First-principles data

crystal  space group  functional  remark  result
Zn₄Cd₄S₇Se  P3m1, #156  DFT (PBEsol)  doubtful  relative permittivity εr (electronic contribution, averaged over directions) 6.506; direction-averaged lattice contribution to the thermal conductivity at 300 K 4.829 W/(m·K); κL (⊥ c, 300 K) 5.497 W/(m·K); phonon thermal conductivity along the c-axis at 300 K 3.494 W/(m·K); κl,avg (300 K, no isotope scattering) 4.982 W/(m·K); directionally averaged long-wavelength refractive index 2.551
CuAu₄Si  P4/mmm, #123  DFT (r2SCAN)  -  lattice parameter a 4.298 Å; unit-cell edge length c 5.728 Å; crystallographic density Dx 13.80 g/cc; average nearest-neighbor distance 2.577 Å